Calculated properties

1. γ-TiAl (P4/mmm): r2SCAN net moment 0.00 μB/atom